We ran HLE16 on Zn_{Cd} in Cs₂CdNiF₆ (space group Fm-3m) (on 1 of 4 sublattice sites) (remark: not the ground state) and found that its calculated gap between filled and empty levels is 1.270 eV.
When InSb₅Te₉ (space group P3m1) is calculated with DFT-r2SCAN, the calculated gap between filled and empty levels is 0.064 eV.
We ran HSE12s on neutral Vac_{Si} in Sr₃VSi₂O₈ (space group P-3m1) (supercell size: 42 atoms) and found that its calculated gap between filled and empty levels is 0.221 eV, its net spin moment of the cell is 5 μB and its largest spin moment on one atom is 1.336 μB.
When Zn_{Sn} (7-fold site) in Ru₃Sn₇ (space group Im-3m) (on 1 of 28 sublattice sites) is calculated with rev-vdW-DF2, the calculated gap between filled and empty levels is 0.000 eV.